Q: What does r²SCAN give for N_O in amorphous Ga-Zn oxide (Ga:Zn = 1:1) (parent site O, CN = 3: Ga (1.80 Å), Zn (1.85 Å), Zn (1.96 Å)) (remark: a learned potential made the glass; not checked against measurements, and a related check on crystals missed; a single hole may be bound too weakly; one site in one model)?
A: The effective U of the defect is 0.70 eV.

Task: estimate the HSE result for a near-interface O vacancy with 2 N substituted for 2 O beside it, for amorphous Al₂O₃ on amorphous InGaZnO₄ (distance from interface 1 into the amorphous InGaZnO₄: 6.4 Å) (remark: one site in one model; the glass itself may hold the carrier; includes a wider rearrangement of the stack; an unsure charge correction; this method missed its lab check).
Answer: E_t − E_v (+3/0), a-InGaZnO₄ 1.87 eV

Task: estimate the HSE06 on r2SCAN geometries result for an In atom (neighbours O at 2.12, 2.14, 2.19, 2.20, 2.22 and 2.33 Å; nearest metal In at 3.16 Å; 4.0 Å from the defect) at an O vacancy (charge +1; the missing O was bonded to 2 Ga and 1 Zn; nearest metals Ga at 1.8 Å, Ga at 1.8 Å, Zn at 2.4 Å, Ga at 3.9 Å and In at 3.9 Å) in InGaZnO₄ in the amorphous phase (remark: not checked against measurements; a learned potential made the glass; this method's Ga and In couplings were 30 to 70% too small in two measured radicals; the isotropic part lacks core polarization; this form is never the stable one in HSE06).
Answer: a_iso(¹¹⁵In) -12.0 MHz, smallest-magnitude eigenvalue of the In-115 hyperfine matrix -11.0 MHz, ¹¹⁵In hyperfine interaction along the principal axis of second-strongest coupling -12.4 MHz and principal value of A(¹¹⁵In) with the largest magnitude -12.5 MHz

Task: estimate the ωB97M-V//r2SCAN+rVV10 result for the etch reaction 1/2 In2O3(s) + 3 iPrOH(g) → In(OiPr)3(g) + 1.5 H2O(g) of In₂O₃ bulk phase (Ia-3) (remark: only r2SCAN+rVV10 has a lab check's verdict).
Answer: overall reaction energy per atom removed 2.60 eV

Q: What does HISS give for Au on Si's site next to interstitial F in diamond cubic Si (Fd-3m) (net spin 2 μB at charge 0 and 1 μB at charge -1) (remark: it has rearranged away from the named sites; the spin is unsure; one vibration describes it poorly; such barriers missed their lab check, and real ones can be far lower)?
A: The Marcus barrier height for electron trapping at the defect with charge 0 is 0.01 eV and the Marcus activation energy for hole capture by the defect in charge state -1 is 0.77 eV.

Task: estimate the r2SCAN+rVV10 on r2SCAN geometries result for Al interstitial in a-SrTiO₃ (charge state q = +3, electron chemical potential at midgap, average over the cells' most stable sites) (remark: not checked against measurements; a learned potential made the glass).
Answer: solution energy relative to bulk Al -4.33 eV and E_sol vs. isolated Al atom -8.07 eV

Task: estimate the HISS result for an H at an O vacancy site in amorphous In Zn oxide with In and Zn in the atomic ratio 5:1 (mean value over the sites) (remark: a learned potential made the glass; not checked against measurements).
Answer: reaction energy per H for filling the vacancy from H₂ gas (negative = favorable), charge state +2 when empty and +1 when filled, Fermi level at the CBM -0.45 eV and reaction energy per H for filling the vacancy from H₂ gas (negative = favorable), charge state 0 when empty and +1 when filled, Fermi level at the CBM -0.78 eV

Task: estimate the HSE06 ΔSCF result for an Al atom (bonded to 4 O at 1.78 to 1.88 Å; 2.0 Å from the defect's centre; 4.9 Å into the amorphous Al2O3 from the interface at the Ga face (0001) of Al0.25Ga0.75N) at an O vacancy (charge 0; 3.9 Å into the amorphous Al2O3 from the interface at the N face (000-1) of Al0.25Ga0.75N) in a stack of Al₀.₂₅Ga₀.₇₅N(0001)–Al₂O₃ interface structure (remark: atoms' shifts narrowly missed their lab check; one small model of the interface; the glass has partly ordered; the frozen core made Al's shifts 12% off in test molecules; includes this model's interface dipole).
Answer: Al 2p XPS peak shift towards higher binding energy from the mean peak position inside defect-free Al₀.₂₅Ga₀.₇₅N 0.64 eV

Task: estimate the r2SCAN+rVV10//rev-vdW-DF2 result for the reaction 2 Rh(s) + SiH4(g) → Rh2Si(s) + 2 H2(g) (remark: not checked against measurements).
Answer: electronic reaction energy ΔE_r -2.44 eV, reaction free energy at 200 °C with each gas at 1 bar -2.97 eV, reaction free energy at 300 °C with each gas at 1 bar -3.07 eV and reaction free energy at 400 °C with each gas at 1 bar -3.17 eV

Q: What does r2SCAN + T-matrix and Boltzmann transport give for a S substitutional (S(Ge)) in germanium (q = +1, S = 1/2, n_def = 1 × 10²⁰ cm⁻³, no scattering by free electrons or holes) (remark: this method missed its lab check on dopants that give free carriers; leaves out scattering by the defect's spin or reorientation; sensitive to a small gap between the defect's levels)?
A: The κ_L reduction at room temperature is 48 % and the Δ(1/κ) at room temperature is 15 m K/kW.

Task: estimate the PBEsol on r2SCAN geometries result for slip by 1/2[1-10] on (111) in InP (F-43m) (in the shuffle set, under 3% compressive strain along the plane's normal, counting the work against that constant stress) (remark: not checked against measurements).
Answer: unstable stacking energy, atoms relaxed laterally as well as along the fault normal 717 mJ/m²

Task: estimate the LAK on r2SCAN geometries result for a Ga atom (neighbours O at 1.83, 1.91 and 1.93 Å; nearest metal Ga at 3.02 Å; 2.03 Å from the defect) with the most spin in its sphere at an O vacancy holding one H (charge 0; as H on metal; the missing O was bonded to 1 Ga and 3 Zn; nearest metals Ga at 2.0 Å, Zn at 2.0 Å, Zn at 2.3 Å, Zn at 2.6 Å and Ga at 3.5 Å) in amorphous gallium zinc oxide with an atomic Ga:Zn ratio of 1:2 (remark: not checked against measurements; a learned potential made the glass; the isotropic part lacks core polarization; this form is never the stable one in HSE06).
Answer: A_iso(⁶⁹Ga) 3280 MHz, smallest-magnitude ⁶⁹Ga A-tensor principal value 3205 MHz, intermediate-magnitude ⁶⁹Ga A-tensor principal component 3206 MHz and ⁶⁹Ga HFC tensor principal value of greatest magnitude 3431 MHz

Q: What does PBE0-D3(BJ)//ωB97X-D3(BJ) give for the gas-phase dissociative electron attachment e⁻ + Si(O)Me2 → SiMe2⁻ + O (remark: not checked against measurements)?
A: The thermochemical reaction threshold ΔE(0 K) is 5.93 eV.

Task: estimate the a collision-limit estimate on ωB97M-V//PBE0-D3(BJ) result for the gas-phase reaction LaCl2(NHtBu) → LaCl2 + NHtBu (remark: not checked against measurements).
Answer: upper bound on log10(k∞/s⁻¹) at 200 °C -25.5, upper bound on log10(k∞/s⁻¹) at 300 °C -17.6 and upper bound on log10(k∞/s⁻¹) at 400 °C -12.1

Q: What does GGA-PBEsol give for polar orthorhombic (Pca21) ZrO2 ((001) film at +3% biaxial strain, single domain, axis 1 the long one and 3 along the polarization as counted from fluorite) (remark: not checked against measurements)?
A: The stiffness coefficient C44 is 75 GPa, the stiffness coefficient C55 is 51 GPa and the stiffness coefficient C66 is 82 GPa.

Q: What does PBEsol + Boltzmann transport with a constant mean free path give for B2 ScAu (r2SCAN-relaxed structure) (remark: not checked against measurements; the lattice has imaginary phonons at 295 K in one or more functionals)?
A: The three-axis average of the transverse orbital MR at a field-mean free path product of 100 T nm is 0.77 %, the three-axis average of the transverse orbital MR at a field-mean free path product of 1000 T nm is 21 %, the relative resistivity change from orbital motion in a longitudinal magnetic field, averaged over three axes at Bℓ = 100 T nm is 0.19 % and the relative resistivity change from orbital motion in a longitudinal magnetic field, averaged over three axes at Bℓ = 1000 T nm is 4.6 %.

Task: estimate the HSE06 on r2SCAN geometries result for silicon carbide (P6₃mc, No. 186) (4H, under hydrostatic tensile stress) (remark: not checked against measurements).
Answer: ideal hydrostatic tensile strength (estimated at the r2SCAN peak strain) 41.8 GPa

Q: What does HSE give for N incorporated on the O sublattice (N(O)) in anatase (titanium dioxide) (charge 0, spin 1/2, about C2v symmetry, nucleus: N with 3 Ti at 1.98 to 2.07 Å, part of the defect and with the most spin) (remark: this charge is never the stable one)?
A: The smallest-magnitude principal value of the ¹⁴N hyperfine tensor is -16.1 MHz, the ¹⁴N principal hyperfine coupling constant (middle by magnitude) is -16.6 MHz, the largest-magnitude principal value of the ¹⁴N hyperfine tensor is 91.4 MHz and the core spin-polarisation contribution to the ¹⁴N Fermi contact term is -38.0 MHz.

Task: estimate the r2SCAN+rVV10 result for TMSCl adsorbed on the clean Cu(111) surface (intact molecule, surface coverage 1.14 nm^-2).
Answer: total Bader charge summed over the adsorbate atoms, net of nuclear charge -0.01 e and change in work function on adsorption (ΔΦ) -1.16 eV

Task: estimate the ωB97X-D3(BJ) result for gaseous AlH2(NH3) (name: amminedihydridoaluminium).
Answer: ZPE 1.396 eV, minimum harmonic frequency ω_min 134 cm⁻¹ and highest harmonic frequency 3615 cm⁻¹

Task: estimate the r²SCAN result for an O atom (bonded to 3 In and 1 Zn; 2.93 Å from the defect) at an O vacancy holding one H (charge -1; as H on metal; the missing O was bonded to 2 In and 2 Zn; nearest metals In at 1.3 Å, In at 1.7 Å, In at 2.8 Å, Zn at 3.8 Å and Ga at 3.8 Å) in amorphous InGaZnO_x (In/Ga/Zn molar ratio 3/1/2) (remark: not checked against measurements; a learned potential made the glass; metals trap two of the electrons, and in HSE06 such forms are almost never as stable as charge +1; without the cell's charged background, about 0.2 eV higher per unit of positive charge; with the core hole its sign may differ).
Answer: O 1s binding energy shift in the initial-state approximation, relative to the O mean in the pristine film -0.37 eV and initial-state O 1s core-level binding energy shift relative to the same atom in the defect-free structure -0.28 eV

Q: What does DD-PBE0 give for N on O's site in amorphous In-Ga oxide (In:Ga = 2:1) (at an O site originally bonded to Ga at 1.92 Å, Ga at 1.94 Å, In at 2.06 Å) (remark: a learned potential made the glass; not checked against measurements, and a related check on crystals missed; one site in one model)?
A: The ΔE for filling V_O with ½N₂ (q = 0 → -1, E_F = E_CBM, negative if favorable) is 0.95 eV and the ΔE for filling V_O with ½N₂ (q = +2 → -1, E_F = E_CBM, negative if favorable) is 1.25 eV.

Q: What does r²SCAN give for an In atom (bonded to 6 O; 3.74 Å from the defect) at interstitial H (charge -1; as a hydroxyl; nearest metals Ga at 2.4 Å, Zn at 2.4 Å, Zn at 2.6 Å, Zn at 2.7 Å and Zn at 2.9 Å) in amorphous In-Ga-Zn oxide (In:Ga:Zn = 2:1:2) (remark: such values missed their lab check, which had only other elements; a learned potential made the glass; metals trap two of the electrons, and in HSE06 such forms are almost never as stable as charge +1; includes a lasting rearrangement of the glass)?
A: The ¹¹⁵In nuclear quadrupole coupling constant (C_Q) is 239 MHz and the electric field gradient asymmetry parameter is 0.59.

Q: What does DD-r2SCAN give for Cl migration by the vacancy mechanism in MgO (Fm-3m) (path: the lowest for long-range travel, on O's site, paired with a vacancy of O, charge +1) (remark: a rival form or path lies close; not checked against measurements)?
A: The lowest principal component of the activation elastic dipole tensor, transition state minus the orientation average of the ground state (positive if the crystal expands) is 6.6 eV, the middle principal value of the elastic dipole difference between the transition state and the orientational average of the ground state, positive for expansion is 9.7 eV and the maximum eigenvalue of the elastic dipole difference P_saddle − ⟨P_gs⟩, with ⟨ ⟩ the average over orientations (positive = expansive) is 19.7 eV.